HISS predicts that an O vacancy with added H and F near the interface of SiO2 on the polar faces of 4H-SiC (0.9 Å into the amorphous SiO2 from interface 1, the Si face (0001) of 4H-SiC against SiO2) (remark: one site in one model; shallow levels aren't counted; its depth differs with its charge) has a q(EF = E_VBM), 4H-SiC of 2 e and a most stable charge state when EF lies at the CBM of 4H-SiC of 0.00 e.